{"compound": "SrCaAuSi3", "space_group": "#69", "method": "BEEF-vdW", "density of states within about 0.4 eV of the Fermi level [states/eV per atom]": 0.221}
{"compound": "La2PdZn", "space_group": "P21/m", "method": "r²SCAN+rVV10", "density of states within about 0.4 eV of the Fermi level [states/eV per atom]": 0.900}
{"compound": "Sr2Rh3AgSb4", "space_group": "#115", "method": "DFT (PBEsol)", "density of states within about 0.4 eV of the Fermi level [states/eV per atom]": 0.561}
{"compound": "RuRh2", "space_group": "#164", "method": "HSE06 hybrid DFT", "density of states within about 0.4 eV of the Fermi level [states/eV per atom]": 0.849}
{"compound": "Ta2Mo2CN", "space_group": "#164", "system": "O_C center, 1 in 4", "method": "vdW-DF3-opt1", "density of states within about 0.4 eV of the Fermi level [states/eV per atom]": 0.613}
{"compound": "Y5Ru2Ga", "space_group": "#69", "system": "Cd_Ga center, 1 in 4", "method": "DFT-LDA", "density of states within about 0.4 eV of the Fermi level [states/eV per atom]": 0.789}
{"compound": "V4SiSb2", "space_group": "#140", "method": "GAM", "density of states within about 0.4 eV of the Fermi level [states/eV per atom]": 0.918}
{"compound": "WMn2Pt9", "space_group": "#123", "system": "H_i^0 center, 24-atom cell", "method": "r2SCAN meta-GGA", "density of states within about 0.4 eV of the Fermi level [states/eV per atom]": 0.569, "spin polarisation near the Fermi level [%]": 13.87, "net spin moment of the cell [μB]": 20.34, "largest spin moment on one atom [μB]": 4.161}
{"compound": "Co4ZrNbGe4", "space_group": "Cmmm", "method": "SOGGA", "density of states within about 0.4 eV of the Fermi level [states/eV per atom]": 0.709, "energy of mixing from Co2ZrGe2 and Co2NbGe2 in the I4/mmm structure [meV/atom]": 0.750}
{"compound": "Mg2Rh2Zn", "space_group": "#127", "method": "r²SCAN+SOC", "density of states within about 0.4 eV of the Fermi level [states/eV per atom]": 0.519}
{"compound": "RhPt5In2", "space_group": "#55", "system": "Co_Rh center, 1 in 4", "method": "DFT (PBEsol)", "density of states within about 0.4 eV of the Fermi level [states/eV per atom]": 0.792, "spin polarisation near the Fermi level [%]": -7.85, "net spin moment of the cell [μB]": 2.284, "largest spin moment on one atom [μB]": 1.709}
{"compound": "TaMoN", "space_group": "#129", "system": "Ag_Mo center, 12.5% Ag", "method": "DFT (PBEsol)", "density of states within about 0.4 eV of the Fermi level [states/eV per atom]": 0.386}
{"compound": "monoclinic Nb6C5", "space_group": "#12", "system": "In_Nb center (site 1 of 2), 1 in 18", "method": "SG4", "density of states within about 0.4 eV of the Fermi level [states/eV per atom]": 0.331}
{"compound": "UCoGa5", "space_group": "P4/mmm", "system": "neutral U-on-Co antisite, 28-atom cell", "method": "DFT (PBEsol)", "remark": "doubtful", "density of states within about 0.4 eV of the Fermi level [states/eV per atom]": 1.071, "spin polarisation near the Fermi level [%]": 10.17, "net spin moment of the cell [μB]": 2.295, "largest spin moment on one atom [μB]": 1.557}
{"compound": "Pd2Au3In", "space_group": "#70", "system": "Au_i^0 center, 36-atom cell", "method": "DFT (PBEsol)", "density of states within about 0.4 eV of the Fermi level [states/eV per atom]": 0.345}
{"compound": "Hf3VCN3", "space_group": "#38", "system": "neutral vanadium antisite on the hafnium site (next to 1 C and 5 N), 32-atom cell", "method": "DFT (PBEsol)", "density of states within about 0.4 eV of the Fermi level [states/eV per atom]": 0.376, "spin polarisation near the Fermi level [%]": 1.85, "net spin moment of the cell [μB]": 1.309, "largest spin moment on one atom [μB]": 0.493}
{"compound": "NbSi4C5", "space_group": "I-4m2", "system": "N substituting for C (site 2 of 3), 1 in 25", "method": "HSE06 hybrid DFT", "density of states within about 0.4 eV of the Fermi level [states/eV per atom]": 0.257}
{"compound": "Zr4InN2", "space_group": "#63", "system": "V_Zr^0 center (3-fold site), 28-atom cell", "method": "HSE06 hybrid DFT", "density of states within about 0.4 eV of the Fermi level [states/eV per atom]": 0.309}
{"compound": "Mg3Ge2", "space_group": "#96", "system": "Ga_Ge center, 1 in 16", "method": "DFT (PBEsol)", "density of states within about 0.4 eV of the Fermi level [states/eV per atom]": 0.305}
{"compound": "Sr3Fe2SnO9", "space_group": "#147", "system": "V_Fe^0 center, 45-atom cell", "method": "DFT (PBEsol)", "density of states within about 0.4 eV of the Fermi level [states/eV per atom]": 0.197, "spin polarisation near the Fermi level [%]": -15.68, "net spin moment of the cell [μB]": 15.9, "largest spin moment on one atom [μB]": 2.448}
{"compound": "NdFe4Al8", "space_group": "#139", "system": "V_Al^0 center (14-fold site), 26-atom cell", "method": "r2SCAN meta-GGA", "density of states within about 0.4 eV of the Fermi level [states/eV per atom]": 0.574, "spin polarisation near the Fermi level [%]": -28.25, "net spin moment of the cell [μB]": 20.91, "largest spin moment on one atom [μB]": 2.691}
{"compound": "Sr2Cu4GeAs3", "space_group": "#115", "method": "optB88-vdW", "density of states within about 0.4 eV of the Fermi level [states/eV per atom]": 0.317}
{"compound": "Ag2Al", "space_group": "P-62m", "system": "neutral Ag-on-Al antisite (site 2 of 2), 27-atom cell", "method": "r2SCAN meta-GGA", "remark": "doubtful", "density of states within about 0.4 eV of the Fermi level [states/eV per atom]": 0.190}
{"compound": "Y6ZnTe3S2", "space_group": "#12", "system": "Se_S center, 1 in 6", "method": "BEEF-vdW", "density of states within about 0.4 eV of the Fermi level [states/eV per atom]": 0.444}
{"compound": "Fe7Ir", "space_group": "#123", "system": "Mn_Ir center, 1 in 4", "method": "r²SCAN+rVV10", "density of states within about 0.4 eV of the Fermi level [states/eV per atom]": 0.659, "spin polarisation near the Fermi level [%]": -45.45, "net spin moment of the cell [μB]": 81.52, "largest spin moment on one atom [μB]": 3.450}
{"compound": "Sn4SO2Se3Te2", "space_group": "#6", "method": "r²SCAN+rVV10", "density of states within about 0.4 eV of the Fermi level [states/eV per atom]": 0.176}
{"compound": "MgRh2Al", "space_group": "#123", "system": "Mg_Al^0 center, 32-atom cell", "method": "r²SCAN+rVV10", "density of states within about 0.4 eV of the Fermi level [states/eV per atom]": 0.324}
{"compound": "Mg3Ni2Ga", "space_group": "Fd-3m", "system": "neutral C interstitial, 24-atom cell", "method": "DFT-LDA", "density of states within about 0.4 eV of the Fermi level [states/eV per atom]": 0.425}
{"compound": "L12 TiPt3", "system": "In_Pt center, 8.33% In", "method": "r2SCAN meta-GGA", "density of states within about 0.4 eV of the Fermi level [states/eV per atom]": 0.987}
{"compound": "RuB", "space_group": "P-6m2", "system": "N substituting for B, 12.5% N", "method": "WC", "density of states within about 0.4 eV of the Fermi level [states/eV per atom]": 0.336}
{"compound": "BaRu2BP", "space_group": "#107", "system": "Ru_P^0 center, 25-atom cell", "method": "N12", "density of states within about 0.4 eV of the Fermi level [states/eV per atom]": 0.618}
{"compound": "Ta4InC2As", "space_group": "#187", "system": "P_As center, 1 in 4", "method": "HSE12s", "density of states within about 0.4 eV of the Fermi level [states/eV per atom]": 0.320}